A Ga atom (neighbours O at 1.82, 1.84, 1.85 and 1.85 Å; nearest metal In at 3.03 Å; 4.74 Å from the defect) at an O vacancy with one H 2.3 Å away (charge 0; as H on metal; the missing O was bonded to 1 Ga and 2 Zn; the metals nearest to the vacant site are Ga at 1.6 Å, Zn at 2.0 Å, Zn at 2.7 Å, Ga at 3.0 Å and Ga at 3.7 Å) in amorphous InGaZnO4 of low density (5.53 g/cm³) was studied in r2SCAN (remark: a learned potential made the glass; the structure isn't a minimum in HSE06; it may ionize in a larger cell; this form is never the stable one in HSE06), where its net s spin on the atom (in its PAW sphere) equals 0.003 electrons, its net p spin on the atom (in its PAW sphere) equals 0.002 electrons and its net d spin on the atom (in its PAW sphere) equals 0.001 electrons.

An H atom (neighbours Ga at 1.60 Å (which has 3 O), In at 2.06 Å (5 O); nearest O at 2.66 and 2.69 Å) at an O vacancy holding one H (charge 0; as H on metal; the missing O was bonded to 1 In and 2 Ga; nearest metals Ga at 1.7 Å, In at 2.2 Å, Ga at 2.9 Å, Ga at 3.2 Å and Ga at 3.6 Å) in amorphous phase of In-Ga-Zn-O with 1:4:1 cation stoichiometry was studied in r2SCAN (remark: a learned potential made the glass; it may ionize in a larger cell; this form is never the stable one in HSE06), where its net s spin on the atom (in its PAW sphere) equals 0.001 electrons.

Within r2SCAN, an O atom (neighbours Ga at 1.84 Å (which has 4 O), Ga at 1.85 Å (3 O), Zn at 1.95 Å (4 O); 2.91 Å from the defect) at an O vacancy with one H 2.5 Å away (charge 0; as H on metal; the missing O was bonded to 1 In, 1 Ga and 2 Zn; the metals nearest to the vacant site are Ga at 1.8 Å, Zn at 2.1 Å, In at 2.4 Å, Zn at 2.5 Å and Ga at 3.3 Å) in amorphous phase of In-Ga-Zn-O with 1:1:4 cation stoichiometry (remark: a learned potential made the glass; this form is never the stable one in HSE06) is found to have a net s spin on the atom (in its PAW sphere) of 0.003 electrons and a net p spin on the atom (in its PAW sphere) of 0.059 electrons.

Within HSE06 on r²SCAN geometries, a Ga atom (neighbours O at 1.82, 1.84, 1.85 and 1.86 Å; nearest metal Ga at 2.97 Å; 6.5 Å from the defect) at an O vacancy holding one H (charge 0; as H on metal; the missing O was bonded to 2 In and 2 Ga; nearest metals Ga at 1.7 Å, Ga at 2.3 Å, In at 2.4 Å, In at 2.6 Å and Ga at 3.6 Å) in amorphous In-Ga-O with In:Ga = 1:2 (remark: a learned potential made the glass; it may ionize in a larger cell; this form is never the stable one in HSE06) is found to have a net s spin on the atom (in its PAW sphere) of 0.008 electrons, a net p spin on the atom (in its PAW sphere) of 0.006 electrons and a net d spin on the atom (in its PAW sphere) of 0.002 electrons.